Formula, Symmetry, Case, Method, Remark, Result
bcc Mo(110)/bcc W(110) (7 ML)/bcc Mo(110) trilayer, -, "listed bottom to top, strain ≤ 0.4%, close-packed rows parallel", LAK + Landauer transport, the same calculation in r2SCAN missed its lab check on sharp joins of pure metals; an idealized interface, AR 0.666 fΩ m²; mean electron reflectance 42.3 %; ballistic Landauer conductance per unit area 0.6348 ×10¹⁵ S/m²
gas-phase reaction cyclo[CH2CH2CH2CH2CHCH] → chd + H2, -, "chd: 1,3-cyclohexadiene", transition-state theory on ωB97M(2)//PBE0-D3(BJ) with Lindemann falloff, the same calculation in ωB97M-V missed its lab check on main-group rates, log₁₀ of the unimolecular rate constant k_uni (s⁻¹) at 300 °C in 100 Pa of N₂ -11.2
"NH₂/NH-terminated amorphous Si₃N₄ (4.3 NH₂/nm², 4.3 NH/nm²)", -, "full inhibitor layer of hexafluoroacetylacetone (enol) (bound by Hhfac + NH2* → C5HO2F6* + NH3), 1.16 nm² surface unit cell, packing density 1.7 molecules/nm²", r2SCAN+rVV10, one patch of a glass that a learned potential made; the slab has a lower form, slab HOMO energy vs. vacuum -5.36 eV; slab CBM position on the absolute (vacuum) energy scale -3.85 eV
CH₃I adsorbed on an aluminum-terminated γ-TiAl(110) slab, -, -, rev-vdW-DF2, -, minimum bond length from adsorbed-species iodine to surface aluminum 3.08 Å; C–H bond length in the adsorbate 1.09 Å; C–I bond length in the adsorbate 2.16 Å
WSi₂, I4/mmm, "boron at an interstitial site (Bᵢ), lowest-energy site, B coordinated by 4 Si and 4 W", r2SCAN, -, "B vibrational energy ħω (lowest of three modes, frozen host lattice) 60 meV; intermediate ħω of the three localized B modes in a rigid host lattice 86 meV; energy of the highest of the three local vibrational modes of B in a frozen host lattice 86 meV"
reduced-density amorphous InGaZnO₄ (ρ = 4.75 g cm⁻³), -, "In atom (bonded to 5 O at 2.07 to 2.27 Å), quenched, defect-free, sample ID 3", LAK on r2SCAN geometries, "such values missed their lab check, which had only other elements; a learned potential made the glass", ¹¹⁵In quadrupolar coupling constant C_Q -215 MHz
"anatase TiO₂ (100) (bulk I41/amd, free-standing slab, 3 cation layers)", -, uncovered surfaces, r2SCAN+rVV10, not checked against measurements; it may have no barrier to the lower form; only metastable, mean QTAIM charge of the cations in cation plane 1 from the surface (top and bottom averaged) 2.29 e; mean QTAIM charge of the cations in cation plane 2 from the surface (top and bottom averaged) 2.31 e
Ru(C₆H₆) adsorbed on the Ru(10-11) surface, -, -, r2SCAN+rVV10//rev-vdW-DF2, the same calculation in rev-vdW-DF2 missed its lab check, formation energy w.r.t. Ru(s) + CH₄(g) + H₂(g) 5.46 eV
glassy SiO₂, -, "one HF molecule, at the migration bottleneck of one glass model, inside a ring with 9 Si and 9 O members, centred 2.19 Å from the nearest atom before gas insertion, tightest contact 1.76 Å from guest H to host O", r2SCAN+rVV10, a learned potential made the glass, "hop distance over the barrier 4.6 Å; maximum net displacement of a glass atom in the jump over the barrier 0.1 Å; activation energy for that single hop out of the shallower well (coarser computational settings) 0.45 eV; barrier height of that single hop above the lower of its two minima, at coarser numerical settings 0.60 eV"
reaction Rh(cod)(Cp)* + O* → Rh(cyclo[CCHCHCHCH])(cod)* + OH* on Rh(111) precovered with 7.6 O per nm², -, "1.57 nm² cell, cod: 1,5-cyclooctadiene", r2SCAN+rVV10//rev-vdW-DF2, "the same calculation in rev-vdW-DF2 missed its lab check on clean surfaces' barriers; the layer rearranges into a higher form than its reference, and a lower one may exist; the search may have missed a lower arrangement of the layer; the slab's lower magnetic state isn't used; the clean surface's cell may differ in width", ΔETS relative to the clean surface (gas-phase reference for both) 0.56 eV
amorphous SiOₓ with x = 1.75 (modelled as Si40O70), -, "reaction Si-O + H2O → Si-OH + H-O of one molecule with one Si-O bond, at one 1.62 Å bond picked as typical, with the attacked Si bonded to 4 O, and the leaving O to 2 Si at an angle of 125° to the bond", r2SCAN on r2SCAN+rVV10 geometries, "barely checked against measurements; the glass is a bond-switching model; probably about 0.2 eV too low, to judge by coupled cluster on molecules; the highest of 2 saddles", saddle-point energy (isolated molecule + pristine glass taken as zero) 1.36 eV; ΔE‡ relative to the molecule's lowest minimum beside the bond 1.66 eV
Ce-doped antipolar orthorhombic Pbca Hf₀.₅Zr₀.₅O₂ with 6.25% of the cation sites occupied by Ce, -, "in-plane lattice fixed to the polar phase's (111) plane at -2% biaxial strain, most stable orientation of this phase, one Hf₁₅Zr₁₅Ce₂O₆₄ special quasirandom structure", r2SCAN, not checked against measurements, shortest axis of the pseudocubic unit cell 5.028 Å; bpc (apc ≤ bpc ≤ cpc) 5.069 Å; longest edge of the pseudocubic cell 5.230 Å